Simulation summary

Calculations on a neutral Pd-on-Si antisite (next to 4 Pd and 5 Pt) in PtPdSi in Amm2 (36-atom cell) with r²SCAN+rVV10 yield a density of states within about 0.4 eV of the Fermi energy of 0.316 states/eV per atom.
Calculations on cubic perovskite LiBaF3 with DFT (r2SCAN) yield a CBM effective mass of 0.60 m_e.